Formula	Symmetry	Method	Result
Na2Nb2Se3O	P3m1	GGA-PBEsol	volumetric mass density 5.751 g/cc; average distance from each atom to its closest neighbor 2.533 angstrom; cell length a 3.342 angstrom; lattice parameter c 14.47 angstrom; ⟨d⟩ from the O site to its 6 NNs 2.419 angstrom
YTiTaO6	P4_2nm	r²SCAN	volumetric mass density 6.254 g/cc; average distance from each atom to its closest neighbor 2.000 angstrom; cell length a 4.808 angstrom; lattice parameter c 9.505 angstrom; ⟨d⟩ from the Y site to its 6 NNs 2.242 angstrom
Hf3Sn2	P4/mbm	r²SCAN	volumetric mass density 11.66 g/cc; average distance from each atom to its closest neighbor 2.875 angstrom; cell length a 7.566 angstrom; lattice parameter c 3.845 angstrom; ⟨d⟩ from the Sn site to its 9 NNs 2.944 angstrom
BaNiS3	P6_3/mmc	r²SCAN	volumetric mass density 4.471 g/cc; average distance from each atom to its closest neighbor 2.486 angstrom; cell length a 6.608 angstrom; lattice parameter c 5.739 angstrom; ⟨d⟩ from the Ni site to its 6 NNs 2.281 angstrom